Calculated properties

* a-WO3, reaction W-O + NH3 → W-NH2 + H-O of one molecule with one W-O bond, typical W–O site, d = 1.69 Å, attacked W coordinated by 6 O, leaving O coordinated by 1 W: r²SCAN+rVV10 (remark: not checked against measurements; a learned potential made the glass; other bonds change too; its cells are open ones, with large voids; the search is unsure in glasses with a metal) relative energy ΔE of the reactant complex (free gas + empty glass = 0) -1.35 eV
* a-InGaZnO4, reaction Ga-O + NH3 → Ga-NH2 + H-O of one molecule with one Ga-O bond, one representative site: d(Ga–O) = 1.84 Å, attacked Ga neighbors 4 O, leaving O neighbors 2 Ga + 1 Zn, ∠Ga–O–X = 118°, 122° from this bond: PBE0-D3(BJ) on r²SCAN+rVV10 geometries (remark: not checked against measurements; a learned potential made the glass; other bonds change too; the search is unsure in glasses with a metal) relative energy ΔE of the reactant complex (free gas + empty glass = 0) 0.27 eV
* FSG (SiOF) with 7 at.% F (modeled as Si36F8O68), reaction Si-F + H2S → Si-SH + HF of one molecule with one Si-F bond, single representative bond, r = 1.58 Å, attacked Si: r(Si-F) = 1.58 Å, r(Si-O) = 1.60/1.62/1.62 Å, leaving F: bound to 1 Si: r²SCAN+rVV10 (remark: not checked against measurements; the glass is a bond-switching model) relative energy ΔE of the reactant complex (free gas + empty glass = 0) -0.45 eV
* amorphous MgSiO3, reaction Si-O + HBr → Si-Br + H-O of one molecule with one Si-O bond, at one 1.64 Å bond picked for a low transition state, with the attacked Si bonded to 4 O, and the leaving O to 2 Si and 1 Mg at angles of 124° and 130° to the bond: r²SCAN+rVV10 (remark: not checked against measurements; a learned potential made the glass; other bonds change too; the search is unsure in glasses with a metal) relative energy ΔE of the reactant complex (free gas + empty glass = 0) 0.93 eV
* amorphous In2O3, reaction In-O + NH3 → In-NH2 + H-O of one molecule with one In-O bond, at one 2.15 Å bond picked as typical, with the attacked In bonded to 5 O, and the leaving O to 4 In at angles of 99°, 102° and 107° to the bond: rev-vdW-DF2 on r²SCAN+rVV10 geometries (remark: not checked against measurements; a learned potential made the glass; other bonds change too; the search is unsure in glasses with a metal) relative energy ΔE of the reactant complex (free gas + empty glass = 0) 2.77 eV
* Si32C16O48H32 model of organosilicate glass (SiCOH) in which one bridge in four is CH2, reaction Si-C + HBr → Si-Br + H-C of one molecule with one Si-C bond, one bond selected for low E_TS, r = 1.87 Å, θ(Si–C–X) = 109°/110°/111°, nearest neighbors of attacked Si: 2 O and 2 C, of leaving C: 2 H and 2 Si: PBE0-D3(BJ) on r²SCAN+rVV10 geometries (remark: not checked against measurements; the glass is a bond-switching model) relative energy ΔE of the reactant complex (free gas + empty glass = 0) -0.54 eV
* amorphous hydrogenated silicon carbide (a-SiC:H) containing 42 at.% hydrogen (Si40C44H60 model), reaction Si-C + CH3OH → Si-OCH3 + H-C of one molecule with one Si-C bond, for a representative 1.86 Å bond between the Si under attack (bound to 1 H, 3 C) and the leaving-group C (bound to 4 Si, at 95°, 104° and 109° to the bond): r²SCAN+rVV10 (remark: not checked against measurements; the glass is a bond-switching model) relative energy ΔE of the reactant complex (free gas + empty glass = 0) 0.42 eV
* silicon-rich hydrogenated amorphous silicon nitride (SiN:H) with 13% H (modelled as Si52N56H16), reaction Si-Si + HCl → Si-Cl + H-Si of one molecule with one Si-Si bond, at one 2.43 Å bond picked for a low transition state, with the attacked Si bonded to 1 H, 2 N and 1 Si, and the leaving Si to 3 N and 1 Si at angles of 91°, 98° and 145° to the bond: PBE0-D3(BJ) on r²SCAN+rVV10 geometries (remark: not checked against measurements; the glass is a bond-switching model) relative energy ΔE of the reactant complex (free gas + empty glass = 0) -0.50 eV
* amorphous Si30B8O72 (borosilicate glass, 4 B : 15 Si), reaction B-O + HCl → B-Cl + H-O of one molecule with one B-O bond, single representative site, bond length 1.36 Å, bond angle 149° at the leaving O, nearest neighbors 3 O for the attacked B and 1 B and 1 Si for the leaving O: r²SCAN+rVV10 (remark: not checked against measurements; the glass is a bond-switching model) relative energy ΔE of the reactant complex (free gas + empty glass = 0) -0.28 eV
* a-Ta2O5, reaction Ta-O + CH3OH → Ta-OCH3 + H-O of one molecule with one Ta-O bond, a single typical 2.03 Å bond between the attacked Ta (bound to 6 O) and the leaving O (bound to 3 Ta, angles to the bond 130° and 135°): r²SCAN on r²SCAN+rVV10 geometries (remark: not checked against measurements; a learned potential made the glass; other bonds change too; the search is unsure in glasses with a metal) relative energy ΔE of the reactant complex (free gas + empty glass = 0) 0.84 eV
* a-GeSe2, reaction Se-Se + H2 → Se-H + H-Se of one molecule with one Se-Se bond, at one 2.31 Å bond picked for a low transition state and for a low product, with the attacked Se bonded to 1 Se and 1 Ge, and the leaving Se to 1 Se and 1 Ge at an angle of 100° to the bond: PBE0-D3(BJ) on r²SCAN+rVV10 geometries (remark: not checked against measurements; a learned potential made the glass) relative energy ΔE of the reactant complex (free gas + empty glass = 0) -0.14 eV
* a-GeS2, reaction Ge-S + NH3 → Ge-NH2 + H-S of one molecule with one Ge-S bond, for one 2.42 Å Ge–S bond selected for low product energy, attacked Ge coordinated by 2 S, leaving S by 2 Ge, Ge–S–Ge angle 89°: r²SCAN+rVV10 (remark: not checked against measurements; a learned potential made the glass; includes a lasting rearrangement of the glass) relative energy ΔE of the reactant complex (free gas + empty glass = 0) -0.59 eV